## InMe3 adsorbed on Si0.5Ge0.5(100)-(2×1), with one Cl on each dimer atom, coverage 0.82 per nm², intact
r2SCAN+rVV10 results
remark: partly dissociated, with a bond stretched by over 18%; one random arrangement of the alloy; at best metastable, as a reacted form is lower in r2SCAN+rVV10; a bond of the surface opens
closest bonding distance of adsorbate In to surface Cl: 2.75 angstrom
closest bonding distance of adsorbate C to surface Ge: 2.00 angstrom
largest In-C bond length change, adsorbed minus free molecule: 0.547 angstrom

## gas-phase dissociative electron attachment e⁻ + Mg(tBu)Cl → MgCl + tBu⁻
PBE0-D3(BJ)//ωB97X-D3(BJ) results
remark: not checked against measurements
0 K thermochemical limit for the reaction: 2.08 eV

## one added water molecule (whole or as two hydroxyls) in amorphous In-Ga-Zn oxide (In:Ga:Zn = 3:2:1), at a site beside a void where it rests at charge 0 as two hydroxyls, with O bonded to Ga at 1.96 Å, In at 2.11 Å, and O bonded to Ga at 2.01 Å, Zn at 2.15 Å, In at 2.28 Å, Fermi level at the conduction band minimum, against water vapour
HSE06 (relaxed in HSE06) results
remark: a learned potential made the glass; not checked against measurements, and a related check on crystals missed; without dispersion; one site in one model
E_form, charge state 0: -1.19 eV

## gaseous RuO3F⁻, triplet, anion of: fluorotrioxoruthenium
PBE0-D3(BJ)//ωB97X-D3(BJ) results
remark: the singlet is spin-contaminated, so the true gap is probably about twice this
singlet–triplet splitting ΔE_ST (singlet minus triplet, no ZPE): 0.25 eV

## amorphous InGaZnO4 (cooled at 270 K/ps), O atom (bonded to 1 In and 2 Ga at 1.86 to 2.07 Å), defect-free, quenched sample 8
r²SCAN results
remark: such values missed their lab check; a learned potential made the glass
¹⁷O quadrupole coupling constant (C_Q): 5.62 MHz
quadrupole asymmetry parameter η: 0.63

## gaseous SiFCl2I, name: dichlorofluoroiodosilane
ωB97X-D3(BJ) results
R_Si–F: 1.583 angstrom
distance between the central Si atom and a coordinating Cl atom: 2.017 angstrom
R_Si–I: 2.381 angstrom
Cl-Si-Cl bond angle: 110 degrees
Cl-Si-F bond angle: 108 degrees
Cl-Si-I bond angle: 111 degrees

## anatase TiO2 with 2 Si for Ti in 8 formula units, one quasi-random cell, stress-free, space group C2/m, the ideal anatase cell's axes a ≤ b
GGA-PBEsol results
remark: the same calculation in r2SCAN+rVV10 missed its lab check
soft-mode frequency along the a axis: 159 cm-1
polar soft-mode frequency ω_SM along b: 217 cm-1
soft phonon frequency for polarization along c: 212 cm-1
soft-mode dielectric strength normalised to the sum over all polar phonons (E ∥ a): 0.12
soft-mode share of the b-axis lattice permittivity: 0.29
soft-mode share of the c-axis lattice permittivity: 0.16

## HCHO* ⟶ CH2* + O* at the Al-terminated (110) facet of γ-phase TiAl
r2SCAN+rVV10//rev-vdW-DF2 results
remark: not checked against measurements; the slab's lower magnetic state isn't used
reaction energy for separately adsorbed reactants and products: -1.89 eV

## zinc-blende aluminum arsenide [F-43m, #216], B(Al), neutral, 1e20 defects/cm³, 300 K, relaxation-time approximation
HSE06 (partly with r2SCAN force constants) + T-matrix and Boltzmann transport results
remark: the same calculation in r2SCAN missed its lab check
ν at 50% cumulative κ_L: 1.9 THz
phonon mean free path at 50% cumulative thermal conductivity: 420 nm

## adsorbed cyclic CCHCHCHCH on the TiN(100) surface exposing both N and Ti
rev-vdW-DF2 results
remark: this method missed its lab check
ΔE_f [CH4(g)/H2(g) reference]: 6.19 eV

## Si-terminated bare CoSi2(111) surface (outermost trilayer Si-Co-Si), C atom (bonded to 2 H and 2 C; one of 2 alike) of intact adsorbed BuSH, coverage 0.91 per nm²
PBEsol ΔSCF on r2SCAN+rVV10 geometries results
remark: not checked against measurements; the hole is probably overscreened in this small cell
core-level C 1s binding-energy shift (relative to C bonded to 2 H and 2 C in gaseous BuSH, 1.52 and 1.53 Å from its heavy neighbours, after adding the adsorbate-free surface's work function): -0.75 eV

## gas-phase dissociative electron attachment e⁻ + GaH2(NEt2) → GaH(NEt2) + H⁻
PBE0-D3(BJ)//ωB97X-D3(BJ) results
remark: not checked against measurements
0 K thermochemical limit for the reaction: 2.74 eV